Simulation summary

## YI → Y + I (gas phase)
CCSD(T)//ωB97X-D3(BJ) results
remark: not checked against measurements; includes a large, rough spin-orbit shift; an atom's spin-orbit lowering may be too small
bond dissociation energy at 0 K: 3.67 eV

## reaction InO2(g) → InO(g) + O(g)
CCSD(T)//ωB97X-D3(BJ) results
remark: not checked against measurements
bond dissociation energy at 0 K: 2.44 eV

## gas-phase dissociation MoO2(acac) → MoO2 + acac, acac: acetylacetonato
PBE0-D3(BJ)//ωB97X-D3(BJ) results
remark: not checked against measurements
bond dissociation energy at 0 K: 5.17 eV

## reaction TaCl4(O2CH)(g) → TaCl3(O2CH)(g) + Cl(g)
B2GP-PLYP-D3(BJ)//ωB97X-D3(BJ) results
remark: not checked against measurements
bond dissociation energy at 0 K: 3.97 eV

## reaction RhCl4(g) → RhCl3(g) + Cl(g)
PBE0-D3(BJ)//ωB97X-D3(BJ) results
remark: not checked against measurements; a ground state's spin is unsure
bond dissociation energy at 0 K: 2.05 eV

## gas-phase dissociation ZnMe(SiH3) → ZnMe + SiH3
r2SCAN-D4//ωB97X-D3(BJ) results
remark: not checked against measurements
bond dissociation energy at 0 K: 2.82 eV

## loss of NH3 from BF2(NH3) to give BF2 in the gas phase
CCSD(T)//ωB97X-D3(BJ) results
remark: not checked against measurements
bond dissociation energy at 0 K: 0.73 eV

## SrBr → Sr + Br (gas phase)
PBE0-D3(BJ)//ωB97X-D3(BJ) results
remark: not checked against measurements
bond dissociation energy at 0 K: 3.77 eV

## gas-phase dissociation SiH2(NEt2)2 → SiH(NEt2)2 + H
r2SCAN-D4//ωB97X-D3(BJ) results
remark: not checked against measurements
bond dissociation energy at 0 K: 3.71 eV

## the gas-phase dissociation AlMe3(CO) → AlMe2(CO) + CH3
PBE0-D3(BJ)//ωB97X-D3(BJ) results
remark: not checked against measurements
bond dissociation energy at 0 K: 2.79 eV

## reaction CrO(OH)(g) → Cr(OH)(g) + O(g)
CCSD(T)//ωB97X-D3(BJ) results
remark: not checked against measurements; some of this molecule's thresholds have a large triples correction
bond dissociation energy at 0 K: 5.64 eV

## gas-phase dissociation MoCp(allyl)(CO)2 → Mo(allyl)(CO)2 + Cp
B2GP-PLYP-D3(BJ)//ωB97X-D3(BJ) results
remark: not checked against measurements; a ground state's spin is unsure
bond dissociation energy at 0 K: 5.18 eV

## the gas-phase dissociation AlBrI2 → AlBrI + I
ωB97M-V//ωB97X-D3(BJ) results
remark: not checked against measurements
bond dissociation energy at 0 K: 3.33 eV

## gas-phase dissociation Te(iPr)Cl → TeCl + iPr
CCSD(T)//ωB97X-D3(BJ) results
remark: not checked against measurements
bond dissociation energy at 0 K: 2.14 eV

## gas-phase dissociation Ta(NtBu)F → TaF + NtBu
ωB97M-V//ωB97X-D3(BJ) results
remark: not checked against measurements; spin-contaminated
bond dissociation energy at 0 K: 5.74 eV

## the gas-phase dissociation ZrH3(SH) → ZrH2(SH) + H
ωB97M-V//ωB97X-D3(BJ) results
remark: not checked against measurements
bond dissociation energy at 0 K: 3.05 eV

## loss of OH from TeO(OH)2 to give TeO(OH) in the gas phase
B2GP-PLYP-D3(BJ)//ωB97X-D3(BJ) results
remark: not checked against measurements
bond dissociation energy at 0 K: 3.14 eV

## reaction WO2(OH)(g) → WO(OH)(g) + O(g)
r2SCAN-D4//ωB97X-D3(BJ) results
remark: not checked against measurements
bond dissociation energy at 0 K: 7.42 eV

## gas-phase dissociation Fe(CO)4(NCMe) → Fe(CO)3(NCMe) + CO, NCMe: acetonitrile
B2GP-PLYP-D3(BJ)//ωB97X-D3(BJ) results
remark: not checked against measurements; the double hybrid and the other functionals disagree; spin-contaminated
bond dissociation energy at 0 K: 3.16 eV

## the gas-phase dissociation ZnCl(OSiH3) → ZnCl + SiH3O
r2SCAN-D4//ωB97X-D3(BJ) results
remark: not checked against measurements
bond dissociation energy at 0 K: 4.18 eV

## gas-phase dissociation AlH2(OMe) → AlH(OMe) + H
ωB97M-V//ωB97X-D3(BJ) results
remark: not checked against measurements
bond dissociation energy at 0 K: 3.64 eV

## reaction OF2(g) → OF(g) + F(g)
PBE0-D3(BJ)//ωB97X-D3(BJ) results
remark: not checked against measurements
bond dissociation energy at 0 K: 1.54 eV

## loss of SiH3 from Sc(SiH3)3 to give Sc(SiH3)2 in the gas phase
CCSD(T)//ωB97X-D3(BJ) results
remark: not checked against measurements
bond dissociation energy at 0 K: 2.41 eV

## gas-phase dissociation SiMe2(nBu) → SiMe(nBu) + CH3
CCSD(T)//ωB97X-D3(BJ) results
remark: not checked against measurements
bond dissociation energy at 0 K: 2.68 eV

## the gas-phase dissociation SiMe2(NMe2) → SiMe(NMe2) + CH3
ωB97M-V//ωB97X-D3(BJ) results
remark: not checked against measurements
bond dissociation energy at 0 K: 1.95 eV

## the gas-phase dissociation Si(NH2)(NMe2)3 → Si(NH2)(NMe2)2 + NMe2
ωB97M-V//ωB97X-D3(BJ) results
remark: not checked against measurements
bond dissociation energy at 0 K: 4.31 eV

## gas-phase dissociation Ti(NHMe)4 → Ti(NHMe)3 + NHMe
r2SCAN-D4//ωB97X-D3(BJ) results
remark: not checked against measurements
bond dissociation energy at 0 K: 3.44 eV

## gas-phase dissociation SiCl(OEt) → SiCl + OEt
CCSD(T)//ωB97X-D3(BJ) results
remark: not checked against measurements; a structure keeps a stray imaginary mode
bond dissociation energy at 0 K: 4.84 eV

## reaction CHF2CHF(g) → C2HF3(g) + H(g), parent molecule: 1,2,2-trifluoroethyl radical
PBE0-D3(BJ)//ωB97X-D3(BJ) results
remark: not checked against measurements
bond dissociation energy at 0 K: 1.86 eV

## gas-phase dissociation SiPhF3 → SiF3 + Ph
B2GP-PLYP-D3(BJ)//ωB97X-D3(BJ) results
remark: not checked against measurements
bond dissociation energy at 0 K: 4.71 eV

## the gas-phase dissociation RuOF → RuF + O
CCSD(T)//ωB97X-D3(BJ) results
remark: not checked against measurements; some of this molecule's thresholds have a large triples correction; a ground state's spin is unsure
bond dissociation energy at 0 K: 5.41 eV

## reaction TaOBr2(g) → TaBr2(g) + O(g)
PBE0-D3(BJ)//ωB97X-D3(BJ) results
remark: not checked against measurements; a ground state's spin is unsure
bond dissociation energy at 0 K: 7.92 eV